| formula | system | method | remark | log10 of the uptake rate on Ru(0001) over that on SiO2 (150 °C) |
|---|---|---|---|---|
| clean Ru(0001) vs. amorphous SiO$_2$ with 4.1 OH/nm² | initial uptake of (ethylcyclopentadienyl)(pyrrolyl)ruthenium after the inhibitor acetic acid (100 Pa; a layer with a one-molecule gap in each cell wherever it stays), precursor pressure of 10 Pa | transition-state theory on rev-vdW-DF2//r2SCAN+rVV10 (no better than guessing on published processes) | this method missed its lab check on sticking probabilities; first steps on ideal surfaces, not a film's selectivity; one patch of a glass that a learned potential made; the slab has a lower form; this approach missed its lab check on selectivity; uptake on Ru(0001) is rough; uptake on SiO2 may be too low | -9.4 |